First-principles data

4H(b)-tantalum diselenide, Au_Ta defect (site 2 of 2), sublattice concentration 1/12 | BEEF-vdW | near-Fermi-level density of states (DOS, window half-width ≈ 0.4 eV) 0.584 states/eV per atom
trigonal C4 Nb1 Si2 W1 in P3m1, N_C defect (next to 1 Si and 3 W), sublattice concentration 1/16 | HSEsol (remark: doubtful: the cell isn't fully relaxed) | near-Fermi-level density of states (DOS, window half-width ≈ 0.4 eV) 0.189 states/eV per atom